Within HSE06+D3(BJ), monoclinic W$_4$SnS$_{10}$ (space group No. 8) (remark: doubtful: it includes the strain energy of another functional's geometry) is found to have an energy of formation of -0.75 eV per atom.